Compound; Symmetry; Case; Theory; Remark; Result
TlCd(NO2)3; R3; interstitial Cd; r2SCAN with HSE06 band edges; further charges may be stable; "classical barrier for nonradiative hole capture in charge state +1 0.14 eV; emission peak energy for radiative hole capture in charge state +1 0.74 eV; FWHM at 300 K of the luminescence from hole capture by a centre of charge +1 0.73 eV"
Ca2ZrO4; Pbam, No. 55; Nb(Zr); r2SCAN with HSE06 band edges; -; classical barrier for nonradiative hole capture in charge state 0 1.73 eV
ordered Sr0.75Ca0.25O; Cmmm, No. 65; substitutional vanadium impurity at the calcium site; r2SCAN with HSE06 band edges; -; classical barrier for nonradiative hole capture in charge state +1 0.40 eV
alpha-Bi2Mo3O12; -; Mn(Mo), site 4e at 0.26 0.13 0.8; r2SCAN with HSE06 band edges; -; configuration-coordinate crossing-point barrier for electron capture by the 0 charge state 0.38 eV
AgBi4F13; I-4, No. 82; Bi(i); r2SCAN with HSE06 band edges; further charges may be stable; classical barrier for nonradiative hole capture in charge state +2 0.60 eV
Ba2Y2O5; C2/m, No. 12; O(i); r2SCAN with HSE06 band edges; further charges may be stable; configuration-coordinate crossing-point barrier for electron capture by the -1 charge state 0.15 eV
LuBiO3; Pnma, No. 62; Ni(Lu); r2SCAN with HSE06 band edges; -; classical barrier for nonradiative hole capture in charge state -3 0.29 eV
dolomite-type BaTi(BO3)2; R-3, No. 148; Nb(Ti); r2SCAN with HSE06 band edges; "further charges may be stable; The perfect crystal gains by a distortion that a defect or a carrier set off in another calculation, so it is probably unstable at 0 K, and these numbers are for the undistorted form"; classical barrier for nonradiative hole capture in charge state 0 1.88 eV
BaSr4Au2O8; I4/mmm, No. 139; substitutional vanadium impurity at the strontium site; r2SCAN with HSE06 band edges; -; classical barrier for nonradiative hole capture in charge state 0 0.50 eV
zinc-blende CdS; F-43m; interstitial Ti; r2SCAN with HSE06 band edges; further charges may be stable; classical barrier for nonradiative hole capture in charge state +2 0.12 eV
ordered Mg0.75Hg0.25O; Cmmm, No. 65; Ni(Mg), site 2a at 0 0 0; r2SCAN with HSE06 band edges; -; configuration-coordinate crossing-point barrier for electron capture by the +2 charge state 0.05 eV
ordered In1.5Ga0.5O3; Ia-3, No. 206; Co(Ga); r2SCAN with HSE06 band edges; -; "configuration-coordinate crossing-point barrier for electron capture by the +1 charge state 0.31 eV; peak emission energy Eem for electron capture at charge +1 (if radiative) 0.83 eV"
SnTa2O6; C2/c, No. 15; Ta(i); r2SCAN with HSE06 band edges; -; classical barrier for nonradiative hole capture in charge state +4 0.58 eV
BaV2TeO8; P2_1/c, No. 14; H(i); r2SCAN with HSE06 band edges; -; classical barrier for nonradiative hole capture in charge state 0 0.43 eV
ordered In0.5Ga1.5O3; Cm, No. 8; Mg(Ga), site 2a at 0.49 0 0.52; r2SCAN with HSE06 band edges; The perfect crystal gains by a distortion that a defect or a carrier set off in another calculation, so it is probably unstable at 0 K, and these numbers are for the undistorted form; "configuration-coordinate crossing-point barrier for electron capture by the 0 charge state 0.10 eV; peak emission energy Eem for electron capture at charge 0 (if radiative) 0.65 eV"
WO(P2O7); C2/m; interstitial O; r2SCAN+rVV10 with HSE06 band edges; -; configuration-coordinate crossing-point barrier for electron capture by the +1 charge state 0.18 eV
CaGeO3 wollastonite; P-1, No. 2; Sb(Ge), site 2i at 0.23 0.11 0.32; r2SCAN with HSE06 band edges; -; classical barrier for nonradiative hole capture in charge state 0 0.31 eV
Ba2TiSnO6; Fm-3m; Sn on Ba's site; r2SCAN with HSE06 band edges; further charges may be stable; configuration-coordinate crossing-point barrier for electron capture by the +2 charge state 0.25 eV
ZnInGaO4; R3m, No. 160; Ti(Zn); DD-RSH-CAM; further charges may be stable; "classical barrier for nonradiative hole capture in charge state +1 1.25 eV; emission peak energy for radiative hole capture in charge state +1 2.67 eV"
Lu2Ge2O7; P-1, No. 2; Sb(Ge), site 2i at 0.23 0.94 0.35; r2SCAN with HSE06 band edges; -; classical barrier for nonradiative hole capture in charge state -1 0.34 eV
ordered Zr0.5Ti0.5O2; P2/c, No. 13; Nb(Ti); r2SCAN with HSE06 band edges; further charges may be stable; classical barrier for nonradiative hole capture in charge state 0 4.67 eV
C3H3InO6; P6_3, No. 173; F(O), site 6c at 0.02 0.58 0.76; r2SCAN+rVV10 with HSE06 band edges; -; classical barrier for nonradiative hole capture in charge state 0 0.23 eV
tetragonal YNbO4; -; F(O); r2SCAN with HSE06 band edges; -; classical barrier for nonradiative hole capture in charge state 0 2.82 eV
Hg(NO3)(OH); P2_1/c, No. 14; Li(Hg); r2SCAN+rVV10 with HSE06 band edges; -; configuration-coordinate crossing-point barrier for electron capture by the 0 charge state 0.26 eV